ωB97M-V/SMD//B3LYP-D4 run on HCl-assisted oxidation by H2O2 in water of the Ge-Si bond in a Ge(OH)3-SiH3 cluster representing SiGe, 3 further explicit waters, etchant at 1 mol/L, its parts already together, multistep oxidation (remark: this method missed its lab check) finished: electronic energy of the reactant complex relative to the isolated reactants = -54.7 kJ/mol, electronic energy of the first intermediate relative to the separated reactants (with the bond broken and nothing in its place) = -98.3 kJ/mol, electronic energy of the second transition state relative to the separated reactants (Si-O forms and 2 H transfers) = -42.5 kJ/mol, electronic energy of the second intermediate relative to the separated reactants (with the bond broken and nothing in its place) = -83.6 kJ/mol, electronic energy of the third intermediate relative to the separated reactants (with the bond broken and nothing in its place) = -99.6 kJ/mol, electronic energy of the fourth transition state relative to the separated reactants (Ge-O forms, O-O breaks and 2 H transfers) = -21.8 kJ/mol
ωB97M-V/SMD//B3LYP-D4 run on the aqueous cleavage of the Ge-Si bond of GeH2(SiH3)-SiH3 (a cluster model of SiGe) by F⁻, 2 further explicit waters, etchant at 1 mol/L, direct path with no adduct (remark: this method missed its lab check) finished: electronic energy of the reactant complex relative to the isolated reactants = -16.0 kJ/mol, electronic energy of the first transition state relative to the separated reactants (Ge-F forms, Ge-O forms and Ge-Si breaks) = 107.4 kJ/mol, intermediate's electronic energy (after bond scission and attachment of a new group to the center) referenced to the reactants at infinite separation = 96.6 kJ/mol, electronic energy change from the isolated reactants to transition state 2 (hydrogen transfer) = 112.9 kJ/mol, ΔE_el(separated reactants → product complex) = -2.3 kJ/mol
ωB97M-V/SMD//B3LYP-D4 run on Si–C bond cleavage in the SiC or SiCO cluster model SiF3-CH2CH2SiH3 by HF in aqueous solution, 3 further explicit waters, etchant at 1 mol/L, associative path (remark: this method missed its lab check) finished: electronic energy of the reactant complex relative to the isolated reactants = -20.2 kJ/mol, ΔE_elec of TS1 (Si–F formation, 2 H transfers) vs. separated reactants = -13.4 kJ/mol, E_elec rel. to isolated reactants (INT, adduct) = -36.9 kJ/mol, electronic energy of the second transition state relative to the separated reactants (Si-O forms, Si-C breaks and 2 H transfers) = 86.2 kJ/mol, ΔE_el(separated reactants → product complex) = -131.6 kJ/mol
ωB97M-V/SMD//B3LYP-D4 run on the aqueous cleavage of the Si-O bond of Si(OSiH3)(OH)2-OSiH3 (a cluster model of SiO2) by water, 6 further explicit waters, in pure water, associative path (remark: this method missed its lab check) finished: electronic energy of the reactant complex relative to the isolated reactants = -55.3 kJ/mol, TS1 electronic energy relative to infinitely separated reactants (Si-O bond forming, H transferring) = 3.4 kJ/mol, relative electronic energy of the first intermediate (adduct, separated reactants = 0) = -2.9 kJ/mol, electronic energy change from the isolated reactants to transition state 2 (hydrogen transfer) = 7.5 kJ/mol, electronic energy of the second intermediate (adduct) relative to the isolated reactants = 3.6 kJ/mol, electronic energy ΔE of the third TS (rupture of the Si–O bond) measured from the isolated reactants = 5.3 kJ/mol